First-principles data

According to r²SCAN, Sr2Cu2GeSi in P4mm, no. 99 has a ρ_calc of 5.057 g cm⁻³, a mean NN distance of 2.696 angstrom, a lattice constant a of 4.330 angstrom, a cell length c of 7.061 angstrom and a mean Cu-site bond distance (CN = 4) of 2.501 angstrom.
At the HSE06 level, ZrPbO4 in I-4m2, no. 119 (remark: doubtful: the cell and its end members may not have kept one structure) shows an energy relative to the composition-weighted average of PbO2 and ZrO2 in their I41/amd forms of 25.09 meV per atom.
At the PBEsol+DMFT level, HfNbSn in I4mm shows a largest long-lived d-shell local moment in the paramagnetic state of 0.194 μ_B, an instantaneous d-shell moment (maximum over sites) of 1.771 μ_B and a quasiparticle mass enhancement factor m*/mb of 1.107.
According to PBEsol, Hf4CoMg in P4/mmm, no. 123 has a volume per atom of 19.4 Å³/atom.